* diamond (carbon), Ni_C: DD-RSH-CAM (remark: this method missed its lab check) most positive stable charge 2 e, lowest stable charge state q -2 e
* clean Ge(001)-2×1, reaction C2H4(g) → C2H4* (addition to dangling bonds; one C atom bonds to each site) at neighbouring atoms of two dimers in one row (bare Ge and bare Ge), 2.56 nm² cell: transition-state theory on RPBE//r²SCAN+rVV10 (remark: r2SCAN+rVV10 missed its lab check on barriers) log10 of the gas-surface reaction rate in s⁻¹ per free site at a reactant gas pressure of 1 Torr and 300 °C -0.7, log10 of the gas-surface reaction rate in s⁻¹ per free site at a reactant gas pressure of 1 Torr and 400 °C -0.3, log10 of the gas-surface reaction rate in s⁻¹ per free site at a reactant gas pressure of 1 Torr and 500 °C 0.0